Calculated properties

H/Ge(100)-(2×1) at one H per dimer atom, reaction Ge-H* + SiHCl3 → Ge-SiHCl2* + HCl, 1.28 nm² cell, gas at 10 Pa by transition-state theory on r2SCAN+rVV10 (remark: this method missed its lab check on sticking probabilities; with estimated vibrations) -> log10 of the net rate per site in s⁻¹, ignoring competing reactions (150 °C) -16.7, log10 of the net rate per site in s⁻¹, ignoring competing reactions (250 °C) -13.4, log10 of the net rate per site in s⁻¹, ignoring competing reactions (350 °C) -11.1, log10 of the net rate per site in s⁻¹, ignoring competing reactions (450 °C) -9.5
amorphous HfO2 with 6.7 OH per nm², reaction Hf(NEtMe)4 → HfC12H32N4(H)* (in which the surface's O-H bond parts, with what it took from the surface in brackets; Hf(NEtMe)4 = tetrakis(ethylmethylamido)hafnium) at a full inhibitor layer of ethanol (bound by EtOH + OH* → C2H5O* + H2O; 5.9 per nm²), less one molecule per cell,, 1.19 nm² cell by r2SCAN+rVV10 (remark: not checked against measurements; an unconfirmed saddle; one patch of a glass that a learned potential made) -> transition-state energy (relative to the separated reactants) -0.27 eV, shift of the transition-state energy by the inhibitor (inhibited less uninhibited surface, each at its best site) 1.34 eV
amorphous SiO2 film surface with an areal OH density of 4.1/nm², reaction [C7H5O2]* + Ru(tmm)(CO)3 → [C7H5O2]Ru(tmm)(CO)2* + CO (Ru(tmm)(CO)3 = tricarbonyl(trimethylenemethane)ruthenium) at a full inhibitor layer of benzoic acid (bound by PhCOOH + OH* → C7H5O2* + H2O; 3.4 per nm²), 1.45 nm² cell, gas at 10 Pa by transition-state theory on rev-vdW-DF2//r2SCAN+rVV10 (remark: not checked against measurements; one patch of a glass that a learned potential made; the slab has a lower form; with estimated vibrations) -> log10 of the net rate per site in s⁻¹, ignoring competing reactions (150 °C) -20.1, log10 of the net rate per site in s⁻¹, ignoring competing reactions (250 °C) -16.6, log10 of the net rate per site in s⁻¹, ignoring competing reactions (350 °C) -14.2
amorphous InGaZnO4 film surface with an areal OH density of 6.9/nm², reaction O-H* + RuCp2 → O-Ru(C5H5)* + CpH (RuCp2 = bis(cyclopentadienyl)ruthenium), 1.16 nm² cell, gas at 10 Pa by transition-state theory on r2SCAN+rVV10 (remark: this method missed its lab check on sticking probabilities; one patch of a glass that a learned potential made; the slab has a lower form; with estimated vibrations) -> log10 of the prefactor of the reaction from the adsorbed state in s⁻¹ (250 °C) 11.8, log10 of the rate constant of the reaction from the adsorbed state in s⁻¹ (250 °C) -6.1
clean (100)-oriented TiN surface, reaction [C2H5S]* + MoCl5 → Cl* + [C2H5S]MoCl4* at a full inhibitor layer of diethyl disulfide (bound by Et2S2 → 2 C2H5S*; 2.8 per nm²), less one molecule per cell,, 1.78 nm² cell, gas at 10 Pa by transition-state theory on optB88-vdW//r2SCAN+rVV10 (remark: not checked against measurements; from a constrained structure, not a true saddle; in the adsorbed product the ligand only bridges to the surface; the adsorbed precursor is ionized, so this holds only at about one per cell; with estimated vibrations) -> log10 of the net rate per site in s⁻¹, ignoring competing reactions (250 °C) 4.1, log10 of the net rate per site in s⁻¹, ignoring competing reactions (400 °C) 4.1, log10 of the net rate per site in s⁻¹, ignoring competing reactions (550 °C) 4.0
disordered RuO2 layer on Ru(0001), with 3.8 OH per nm² (a model of ruthenium's native oxide), MoCl5 adsorbed on a full inhibitor layer of 3-hexyne (bound by hexyne → C6H10*; 0.6 per nm²), 1.57 nm² cell, gas at 10 Pa by transition-state theory on rev-vdW-DF2//r2SCAN+rVV10 (remark: not checked against measurements; its electronic state is in doubt; one patch of a glass that a learned potential made; with estimated vibrations) -> log10 of the equilibrium fractional coverage by the intact molecule, ignoring reactions (400 °C) -3.4
clean copper (111) surface, reaction [C4H9S]* + Co(CO)3(NO) → [C4H9S]Co(CO)2(NO)* + CO at a full inhibitor layer of butanethiol (bound by BuSH → C4H9S* + ½ H2; 6.1 per nm²), less one molecule per cell,, 1.48 nm² cell, gas at 10 Pa by transition-state theory on r2SCAN+rVV10 (remark: not checked against measurements; the top may be a constrained point on the way into the layer; with estimated vibrations) -> log10 of the net rate per site in s⁻¹, ignoring competing reactions (150 °C) -7.4, log10 of the net rate per site in s⁻¹, ignoring competing reactions (250 °C) -6.1, log10 of the net rate per site in s⁻¹, ignoring competing reactions (350 °C) -5.1
Si(110) covered by a monolayer of hydrogen (one atom bound to each uppermost Si), tricarbonyl(2,3-dimethylbutadiene)ruthenium adsorbed, 1.25 nm² cell by ωB97M-V//r2SCAN+rVV10 (remark: not checked against measurements) -> molecular adsorption energy (negative if bound) -0.55 eV